Simulation summary

We ran r2SCAN ΔSCF on r2SCAN+rVV10 geometries on a surface Zr atom (bonded to 4 O, and to 2 O of the adsorbate; 0.8 Å below the adsorbate-free surface's top heavy atom) beside reacted acetylacetone (enol) (split into C5H7O2 (on Zr) and H (on O)) on clean monoclinic ZrO$_{2}$(001) surface (coverage = 0.93/nm2) (remark: its lab check passed, but had no case like this; the surface is metastable, as it has a lower form; its calibration, in a metal, may not carry over; other products may be lower; less sure for a transition metal in a compound) and found that its core-level Zr 3d5/2 binding energy (from the vacuum level of the adsorbate-free surface, calibrated to one measured line) is 187.20 eV.